[HISS] MnFeGe [Pnma], Ge-site Si, doped with 25% silicon: near-Fermi-level density of states (DOS, window half-width ≈ 0.4 eV) = 0.279 states/eV per atom, spin polarisation near the Fermi level = -5.59 %, total magnetization of the cell = 22.89 μB, largest local magnetic moment (spin contribution) = 3.777 μB
[OFR2] La2Cu4AlSn3 [C222], In substituting for Sn (4-fold site), 1 in 9: near-Fermi-level density of states (DOS, window half-width ≈ 0.4 eV) = 0.406 states/eV per atom
[HSE06] BaMg₂AgGe [I4mm]: near-Fermi-level density of states (DOS, window half-width ≈ 0.4 eV) = 0.365 states/eV per atom
[PBEsol] BaTiH₄ [R3̄m]: near-Fermi-level density of states (DOS, window half-width ≈ 0.4 eV) = 0.445 states/eV per atom
[r2SCAN] PtNi₃Si₅ [P3m1]: near-Fermi-level density of states (DOS, window half-width ≈ 0.4 eV) = 0.277 states/eV per atom
[r2SCAN+D3(BJ)] Ta₃MoS₆Se₂ [Imm2], Ta-site Bi (next to 4 S and 2 Se), 1 in every 6 substituted (remark: doubtful: the cells may differ in a second way, such as a distortion that only some of them made, so their differences needn't come from the stated change): near-Fermi-level density of states (DOS, window half-width ≈ 0.4 eV) = 0.451 states/eV per atom
[r2SCAN] Y₂Co₃AlGe₄ [P4̄m2]: near-Fermi-level density of states (DOS, window half-width ≈ 0.4 eV) = 0.553 states/eV per atom, spin polarisation near the Fermi level = -20.97 %, largest local magnetic moment (spin contribution) = 1.152 μB
[HSE06] L12 AuCu3 [Pm-3m], Zr substituting for Au, 1 in 8: near-Fermi-level density of states (DOS, window half-width ≈ 0.4 eV) = 0.276 states/eV per atom
[r2SCAN] ZrTi₇N₈ [Cmmm], neutral N vacancy (site 2 of 3), 32 atoms per supercell: near-Fermi-level density of states (DOS, window half-width ≈ 0.4 eV) = 0.418 states/eV per atom
[r2SCAN] Ti₄Zr₂C₅ [R3̄m], neutral Zr-on-Ti antisite (site 1 of 2), 33 atoms per supercell: near-Fermi-level density of states (DOS, window half-width ≈ 0.4 eV) = 0.456 states/eV per atom
[HSEsol] Ca₂PdZn₄Si₃ [P4̄m2]: near-Fermi-level density of states (DOS, window half-width ≈ 0.4 eV) = 0.247 states/eV per atom
[WC] Ca₂Au₃Ga₄Al [P4̄m2]: near-Fermi-level density of states (DOS, window half-width ≈ 0.4 eV) = 0.405 states/eV per atom
[vdW-DF3-opt1] Nb2MoRu [P4/mmm]: near-Fermi-level density of states (DOS, window half-width ≈ 0.4 eV) = 0.584 states/eV per atom
[r2SCAN] Ru₂PtNiAl₄ [R3̄m], neutral Ni-on-Al antisite (next to 6 Al, 1 Ni, 3 Pt and 4 Ru), 32 atoms per supercell (remark: doubtful: the average over energy may be far from the value at the Fermi level itself, and can even change the other way): near-Fermi-level density of states (DOS, window half-width ≈ 0.4 eV) = 0.368 states/eV per atom
[r2SCAN] Ru₃Mo₃Ni₂ [P4mm]: near-Fermi-level density of states (DOS, window half-width ≈ 0.4 eV) = 0.804 states/eV per atom
[LDA] Mg₈YZn₄ [C2/m], neutral Mg vacancy (site 2 of 4), 52 atoms per supercell: near-Fermi-level density of states (DOS, window half-width ≈ 0.4 eV) = 0.367 states/eV per atom
[r2SCAN] LaAl3Si [I4mm]: near-Fermi-level density of states (DOS, window half-width ≈ 0.4 eV) = 0.423 states/eV per atom
[HSE06] WMoGe₂Si₂ [Amm2], neutral Mo vacancy, 36 atoms per supercell: near-Fermi-level density of states (DOS, window half-width ≈ 0.4 eV) = 0.103 states/eV per atom
[r2SCAN] Nb5Ge [Cmmm], neutral Ge vacancy, 24-atom cell: near-Fermi-level density of states (DOS, window half-width ≈ 0.4 eV) = 0.842 states/eV per atom
[HSE12s] Ca₂Ni₄ZnP₃ [P4̄m2]: near-Fermi-level density of states (DOS, window half-width ≈ 0.4 eV) = 0.343 states/eV per atom
[r2SCAN] SrRhF₆ [R3̄m], neutral interstitial H atom, 24 atoms per supercell (remark: doubtful: the cells may differ in a second way, such as a distortion that only some of them made, so their differences needn't come from the stated change): near-Fermi-level density of states (DOS, window half-width ≈ 0.4 eV) = 0.322 states/eV per atom, spin polarisation near the Fermi level = -57.83 %
[r2SCAN] Mn2Fe3Co2Ni3 [Pm], neutral Co vacancy (next to 2 Co, 4 Fe, 4 Mn and 2 Ni), 30-atom cell: near-Fermi-level density of states (DOS, window half-width ≈ 0.4 eV) = 0.784 states/eV per atom, spin polarisation near the Fermi level = -43.86 %, total magnetization of the cell = 59.2 μB, largest local magnetic moment (spin contribution) = 3.459 μB
[rev-vdW-DF2] TaCuGe₂ [P4/nmm], neutral Ge-on-Cu antisite, 32 atoms per supercell: near-Fermi-level density of states (DOS, window half-width ≈ 0.4 eV) = 0.351 states/eV per atom
[r2SCAN] Fe₂GaAl [Pm3̄m], Ga-site Cu (site 1 of 2), 1 in every 8 substituted: near-Fermi-level density of states (DOS, window half-width ≈ 0.4 eV) = 0.960 states/eV per atom, spin polarisation near the Fermi level = -67.24 %, total magnetization of the cell = 35.92 μB, largest local magnetic moment (spin contribution) = 2.604 μB